Calculated properties

According to DFT (PBE), LaIr3 [R-3m] has a ΔH_f of -0.52 eV/atom.

According to DFT (r2SCAN), Cu1 O16 Pt11 [P4̄2m, no. 111] has a ΔH_f of -0.57 eV/atom.

According to DFT (r2SCAN), KCu4Te4 [P-6m2] has a ΔH_f of -0.28 eV/atom.

At the DFT (r2SCAN) level, LiMgN2 [P63/mmc] shows a ΔH_f of -0.42 eV/atom.

According to DFT (PBE), B1 Ba2 In1 Se5 [Pmc2₁, no. 26] has a ΔH_f of -1.14 eV/atom.

In experiments on Lu2O3 (cubic, Ia-3), the formation enthalpy is -3.8932 eV/atom (298 K). According to DFT (PBE), monoclinic Lu2O3 [C2/m] has a ΔH_f of -3.46 eV/atom.

According to r2SCAN+U, F6 Fe1 Mg1 Mn1 [C2/m, no. 12] has a ΔH_f of -3.11 eV/atom.

According to hybrid DFT (HSE06), Pb2Cl3F [C2] has a ΔH_f of -1.49 eV/atom.

At the DFT (PBE) level, SmInF6 [Imma] shows a ΔH_f of -3.25 eV/atom.

At the DFT (r2SCAN) level, Ba2 O6 Re1 Ti1 [P4/mmm, no. 123] shows a ΔH_f of -2.88 eV/atom.

According to DFT (r2SCAN), ordered Rb₀.₅K₀.₅O [Imm2, no. 44] has a ΔH_f of -1.14 eV/atom.

According to DFT (r2SCAN), Ba1 Sn2 Zn2 [P4/nmm, no. 129] has a ΔH_f of -0.47 eV/atom.